Computed values

r2SCAN gives a neutral In vacancy in InGaAl2N4 (Amm2) (32-atom cell) a total magnetization of the cell of 3 μB and a maximum site-projected spin moment of 0.625 μB. WC predicts that AuKCl2(100) surface (C2/m) (16.3 Å thick) (remark: doubtful: it includes the strain energy of another functional's geometry) has an E_surf of 0.1 J/m2. r2SCAN gives Sn substituting for Co in Co2FeAl (Fm-3m) (1 in 16) a DOS within ~0.4 eV of EF of 0.331 states/eV per atom, a spin polarization P close to the Fermi level of 3.51 %, a total magnetization of the cell of 41.47 μB and a maximum site-projected spin moment of 3.029 μB. HSE12s gives Mn7FeAl8 (I4/mmm) (close pair) (remark: doubtful: it includes the strain energy of another functional's geometry) a defect–defect interaction energy (negative if attractive) of 0.070 eV. PET-OMat-S (machine-learned potential) gives FeTi3N (Cmcm) a GH of 78.66 GPa, a Hill-averaged Young's modulus of 206.4 GPa, a νH of 0.312, a vL (polycrystal) of 7.184 km s⁻¹, a speed of sound (shear waves, polycrystal) of 3.754 km s⁻¹ and a θD from elastic constants of 535.9 K. HSE06 gives As replacing P (As_P) in a sheet of AgP2F12 (substituted fraction x = 1/6) (remark: doubtful: it includes the strain energy of another functional's geometry) an energy of substitution of 3.0 eV. vdW-DF gives the (010) surface of IrNi5 (Cm) (7.6 Å film) a magnetic moment per atom of 0.7 μ_B/atom. PET-OMat-S (machine-learned potential) gives CoSi (R-3m) a mean atomic volume of 11 Å^3/atom. PBEsol gives Os2SiGe (P21) (remark: doubtful: two programs disagree under PBEsol) a k at 589 nm of 2.034. r2SCAN predicts that InCo2Ta(110) surface (Fm-3m) (8.6 Å thick) has a mean NN distance of 2.542 Å, a slab thickness between the outermost nuclei of 7.092 Å and a smallest interatomic separation of 2.499 Å. PBEsol predicts that Mg replacing In (Mg_In) (site 4 of 4) in Ga4In4As7Sb (Pm) (substituted fraction x = 1/8) has an energy of substitution of -0.1 eV. HSE06 gives Zn3PtBa(010) surface (Cmc21) (18.0 Å thick) (remark: doubtful: the cells may differ in a second way, such as a distortion that only some of them made, so their differences needn't come from the stated change) an electron work function of 2.8 eV. r²SCAN+SOC predicts that SnY4SbSeS (P2/m) has a mean atomic volume of 26 Å^3/atom. HSE03 gives the (001) surface of MgRuO4 (P2/c) (5.0 Å film) (remark: doubtful: it includes the strain energy of another functional's geometry) an E_surf of 0.5 J/m2. PBEsol gives H replacing O (H_O) (site 1 of 5) in ScBaNaSi2O7 (P21/m) (substituted fraction x = 1/14) an energy of substitution of 6.8 eV. HSEsol gives Ni5SiAs (P4/mmm) a DOS within ~0.4 eV of EF of 0.365 states/eV per atom. MEAM (force field) predicts that FeCr2(001) surface (Fmmm) (11.9 Å thick) has an E_surf of 2.3 J/m2. LDA gives Ge replacing Al (Ge_Al) in Al2Y6O (Fm-3m) (doped with 25% germanium) a DOS within ~0.4 eV of EF of 0.922 states/eV per atom. PBEsol+D3 gives Au3AgCa2Ge2S4Se4 (P2) (remark: doubtful: it includes the strain energy of another functional's geometry) a formation energy of -0.6 eV/atom. r2SCAN predicts that a freestanding sheet of SnV2HfS8 (Pm) (1L) (remark: doubtful: it includes the strain energy of another functional's geometry) has a formation energy of -1.0 eV/atom. r2SCAN gives Y3Mg2Ca (P4/mmm) a DOS within ~0.2 eV of EF of 1.167 states/eV per atom. HSE06 predicts that BiAgSrBa (F-43m) has a unit cell dimension a of 8.262 Å, a mass density of 6.382 g/cm3, a mean NN distance of 3.577 Å and a smallest interatomic separation of 3.577 Å. r2SCAN gives Pd replacing vanadium (Pd_V) in B2 RuV (Pm-3m) (doped with 12.5% palladium) a unit cell dimension a of 2.999 Å, an average distance from the dopant site to its 8 nearest neighbors of 2.679 Å and a ΔV_atom/V_atom of 1.346 %. HSE06 predicts that the (11-20) surface of NbRuCo (P63/mmc) (8.4 Å film) has an electron work function of 4.6 eV.